First-principles data

HSE run on PdLi2Cl4 (Cmce, orthorhombic) finished: net magnetization = 0.0 μB per atom